Compound	Symmetry	Functional	Largest atomic spin magnetic moment [μB]
monoclinic niobium tantalum titanium oxide NbTaTi₂O₈	C2/m, no. 12	LAK	0.733